Computed values

Calculations on Zn3Fe2GeS8 (Pc) with DFT (r2SCAN) yield a K0 of 41 GPa.
With r2SCAN with spin-orbit coupling in second variation, we obtain for Mn5GaSe8 (F-43m) a r2SCAN m_orb at the site with the largest local moment of 0.010 μB.
Calculations on the BaAgAs (11-22) surface (P-6m2) (alternate slab termination) with DFT (r2SCAN) yield a specific surface energy of 0.7 J m⁻².
Calculations on YAlB2O6 (C2/c) with r2SCAN0 yield a formation enthalpy of -3.2 eV per atom.
With r2SCAN+U, we obtain for CoGa2TiO6 (Ibca) a calculated Eg^dir of 2.14 eV.
With DFT (r2SCAN), we obtain for W3N5 (Cm) a ρ_calc of 12.51 g/cm³, an energy above the convex hull of competing phases of 35 meV/atom, an E_coh per atom of 6.47 eV per atom and a total DOS at the Fermi energy of 0.02 per eV per atom. Measurements on W0.6N (alloy, δ_H^IV, P63) find a density of 10.63 g/cm³ (film, X-ray density from approximate composition).
Calculations on Nd3Mn3Fe8B4 (P6/mmm) with DFT (r2SCAN) yield a volume per atom of 13 Å^3/atom.
With DFT (r2SCAN), we obtain for Mo3Co2C (P4132) (remark: the magnetic order is undecided) a magnetic moment of 0.5 μB/atom.
With derived from r2SCAN and from AFQMC on cohesion (with the RPA's size correction), we obtain for AgBS2 (I-42d) a cohesive energy per unit volume (AFQMC) of 0.254 eV/Å³.
Calculations on Mg8GeSi3O16 (Pm) with G0W0 with spin-orbit coupling yield a calculated electronic band gap of 7.9 eV.
Calculations on Sr2AgF7 (P21/c) with DFT (r2SCAN) yield a formation enthalpy of -3.0 eV per atom.
With r2SCAN+rVV10, we obtain for Cu(OH)Br (P21/c) a volume per atom of 15 Å^3/atom.